DFT results

r²SCAN+rVV10 run on caesium sodium bismuth chloride (space group Fm-3m, cubic), (110) slab, alternative termination (remark: may be polar) finished: surface energy σ = 0.8 J m⁻²
HSEsol run on Cs16Ag8Bi7IrBr48 (space group I4/m) finished: calculated energy gap = 2.1 eV